DFT results

PET-MAD-S 1.6 (machine-learned potential) predicts that TaBGe2 [R3m] has a ΔE_f of 0.27 eV per atom.